Simulation summary

ZrCoSi (P2₁/m, no. 11), (010)-oriented surface, film 7.5 angstroms in thickness / DFT-HSE06 (remark: doubtful: it includes the strain energy of another functional's geometry) / surface energy per unit area: 2.58 J m-2
CoGa2Al6 (Immm), (001) surface, 12.4 Å film / DFT-HSE06 / DOS within ~0.2 eV of E_F: 0.287 states/eV per atom